Task: estimate the MACE-MPA-0 (machine-learned potential) result for a neutral indium-site vacancy (V_{In}) in InAlO3 (R3c) (40-site supercell, all Δμ = 0 relative to the elemental phases).
Answer: defect formation energy 6.70 eV

Task: estimate the r2SCAN result for the (110) surface of Ge2N2O (Cmc21) (4.9 Å film).
Answer: ionization energy 6.84 eV

Task: estimate the PBEsol result for cadmium-site silver (Ag_{Cd}) in CdZnO2 (P3m1) (1 out of 9).
Answer: substitution energy 2.67 eV

Task: estimate the PBEsol result for the Mn2CdSi (110) surface (P4/mmm) (5.8 Å thick layer).
Answer: mean distance to the nearest neighbour 2.506 Å, distance between the film's outermost nuclei 4.211 Å and shortest distance between two atoms 2.361 Å

Q: What does HSE06@PBE give for the GaAl2P3 (11-20) surface (P3m1) (9.7 Å thick layer)?
A: The theoretical band gap is 1.67 eV.

Q: What does PBE+D3(BJ) give for TiMo3Te8 (Pm)?
A: The lattice constant a is 6.434 Å, the lattice constant b is 3.453 Å, the lattice constant c is 13.07 Å, the density is 7.780 g/cm³, the mean distance to the nearest neighbour is 2.730 Å and the β of the conventional cell is 94.20 °.

Task: estimate the revPBE result for a substitutional platinum dopant (Pt_{Pd}) in fcc palladium (1 out of 27) (remark: doubtful).
Answer: density of states within about 0.4 eV of the Fermi level 1.562 states/eV per atom

Task: estimate the PBE result for a (110) surface slab of AlRu (ca. 8 Å thick, outermost aluminum exchanged for zirconium).
Answer: density of states within about 0.2 eV of the Fermi level 0.731 states/eV per atom